Calculated properties

harmonic transition-state theory on optB88-vdW//rev-vdW-DF2 run on elementary step *CoCl2 + *BH2 → *CoCl + *BH2Cl on the Co(0001) surface (remark: the same calculation in rev-vdW-DF2 missed its lab check on barriers; the saddle is only one stage's, and another may be higher; DFT didn't follow the whole path) finished: log10 of the forward rate constant in s⁻¹ at 200 °C, per site at unit coverages = 6.2, log10 of the forward rate constant in s⁻¹ at 300 °C, per site at unit coverages = 7.3, log10 of the forward rate constant in s⁻¹ at 400 °C, per site at unit coverages = 8.0, log₁₀(k_−1/s⁻¹), reverse step, per site with θ = 1 for each reacting adsorbate, T = 300 °C = 10.9
r²SCAN run on low-density a-InGaZnO4 (ρ = 5.24 g/cm³), In atom (bonded to 6 O; 3.66 Å from the defect) at interstitial H (charge -1; as H on metal; nearest metals In at 1.8 Å, In at 1.9 Å, Zn at 2.6 Å, Ga at 2.8 Å and In at 3.4 Å) (remark: such values missed their lab check, which had only other elements; a learned potential made the glass; usually not the lowest form at this charge; includes a lasting rearrangement of the glass; the sign means little, as η is near 1) finished: ¹¹⁵In NQCC (C_Q) = -245 MHz, η (EFG) = 0.98
LC-ωPBE-D3(BJ)/SMD//B3LYP-D4 with no outer waters and a literature proton hydration energy run on dissociation of [Zn(C2H7O7P2)(H2O)4]⁺ into [Zn(C2H6O7P2)(H2O)4] and H⁺ in aqueous solution, ligand, in any protonation state: 1-hydroxyethane-1,1-diphosphonate (remark: the same calculation in ωB97M-V/SMD missed its lab check; the method's mean absolute error on like measurements is 4.1 log units) finished: acidity constant pK_a at 25 °C = 0.4
r²SCAN molecular dynamics run on clean Cu(111), one impact of a neutral 5 eV H atom, incident along the normal, on a line that passes 0.71 Å from Cu at the top and 1.90 Å from Cu at the top, slab at 0 K, at the moment of the greatest force on the projectile (remark: the total energy wasn't well conserved; one trajectory, not a mean; leaves out the loss to the electrons, which may be larger) finished: projectile kinetic energy = 3.32 eV
r²SCAN ΔSCF on r²SCAN+rVV10 geometries run on clean Al(111), N atom (bonded to 2 H, and to 2 Al of the surface) of intact adsorbed NH2, coverage 0.91 per nm² (remark: its lab check passed, but had no case like this) finished: N 1s core-level binding energy relative to EF (calibrated against one experimental peak) = 398.77 eV
ωB97M-V//ωB97X-D3(BJ) run on gas-phase dissociation RuCpMe(CO)⁺ → RuMe(CO) + Cp⁺ (remark: not checked against measurements) finished: reaction energy for dissociation at 0 K = 4.90 eV
RPBE//r²SCAN+rVV10 run on clean W(110), inhibitor layer of 1,3-diisopropylimidazol-2-ylidene (bound by IiPr → C9H15N2* + ½ H2), 1.48 nm² cell (remark: r2SCAN+rVV10 missed its lab check on layers' densities and losses) finished: areal density at saturation (limit: no sites left, or further molecules bound more than 2.0 eV less strongly than the first) = 1.3 molecules per nm²
CCSD(T)//ωB97X-D3(BJ) run on gas-phase dissociative ionization e⁻ + GaMe2(iPr) → GaMe2⁺ + iPr + 2 e⁻ (remark: not checked against measurements) finished: thermodynamic threshold energy at 0 K = 8.87 eV
transition-state theory on r²SCAN+rVV10 run on methylated amorphous SiO2 with 2.8 × 10¹⁴ Si-CH3/cm² and 1.4 × 10¹⁴ OH/cm² (SiOCH model), reaction OH* + OctPO3H2 → C8H18O3P* + H2O (OctPO3H2 = octylphosphonic acid), 2.90 nm² cell, gas at 10 Pa (remark: this method missed its lab check on sticking probabilities; one patch of a glass that a learned potential made; the slab may have a lower form) finished: log₁₀ of the net reaction rate per surface site (s⁻¹) at 150 °C, side reactions ignored = 2.2, log₁₀ of the net reaction rate per surface site (s⁻¹) at 250 °C, side reactions ignored = 1.0, log₁₀ of the net reaction rate per surface site (s⁻¹) at 350 °C, side reactions ignored = 0.0, log₁₀ of the net reaction rate per surface site (s⁻¹) at 450 °C, side reactions ignored = -0.7
r²SCAN run on Al0.75Sc0.25N (wurtzite), Si content 6.25% of cation sites, compensating cation vacancies 2.08% of cation sites, (0001) film at -1% biaxial strain, one quasi-random Al32Sc12Si3N48 cell (remark: not checked against measurements) finished: static dielectric constant perpendicular to c at fixed strain = 9.18, low-frequency dielectric constant for E ∥ c, clamped cell = 11.82
B2GP-PLYP-D3(BJ)//ωB97X-D3(BJ) run on Os(OH)2 + OH dissociation channel of the isolated Os(OH)3 molecule (remark: not checked against measurements; includes a large, rough spin-orbit shift; a ground state's spin is unsure) finished: bond cleavage energy at 0 K = 3.50 eV
LDA on r²SCAN+rVV10 geometries run on unsupported (110) nanosheet comprising 8 cationic layers of m-ZrO2 (P21/c), with 1 × (O replaced by 2 Cl) on each face per 39 Å² cell (remark: not checked against measurements) finished: surface energy γ (mean of both faces, relative to the crystal and free HCl and H2O at 0 K) = 0.65 J/m^2, excess energy over the bulk monoclinic (P21/c) polymorph and free HCl and H2O molecules at 0 K = 194.6 meV per cation, E_sub per substitution of 2 Cl for one O on the pristine slab, using HCl and producing H2O (negative when energetically favoured) = -2.203 eV, vacuum-level difference ΔE_vac between the two sides (absolute value) = 0.00 eV